DFT (PBEsol) run on ZnCdMgO₃ in Cm, [010]–[001] shear strain: +3% finished: energy relative to the unstrained cell = 1.908 meV/atom, shear stress = 1.559 GPa
DFT (PBEsol) run on cubic MoZnSr₂O₆, biaxially strained by +2.25% in the (110) plane, cell otherwise fixed finished: energy relative to the unstrained cell = 11.92 meV/atom, mean in-plane stress, positive in tension = 6.832 GPa
DFT (PBE) run on ordered Ge₁.₅Si₁.₅N₄ in P6̄, -1% isotropic strain within the (0001) plane finished: energy relative to the unstrained cell = 3.296 meV/atom, mean in-plane stress, positive in tension = -4.591 GPa
MACE-MPA-0 (machine-learned potential) run on 4H-Ag in P63/mmc, -0.75% uniaxial strain along [1-100] finished: energy relative to the unstrained cell = 0.237 meV/atom, uniaxial stress, positive in tension = -0.559 GPa
DFT (PBEsol) run on Zr₂HfO₆ in C2, under uniaxial strain of +2.4% in the [100] direction, other dimensions fixed finished: energy relative to the unstrained cell = 3.467 meV/atom, uniaxial stress, positive in tension = 2.141 GPa
PET-OMat-S (machine-learned potential) run on AlCaLiF₆ in P3̄1c, +0.75% isotropic strain within the (0001) plane finished: energy relative to the unstrained cell = 0.437 meV/atom, mean in-plane stress, positive in tension = 0.761 GPa
BKS (force field) run on SiO₂ in P2₁3, uniaxially strained by -2.4% along [110] finished: energy relative to the unstrained cell = 2.001 meV/atom, uniaxial stress, positive in tension = -1.888 GPa
PET-OMAD-S (machine-learned potential) run on beta-Ga₂O₃, +1% isotropic strain within the (100) plane finished: energy relative to the unstrained cell = 1.477 meV/atom, mean in-plane stress, positive in tension = 2.218 GPa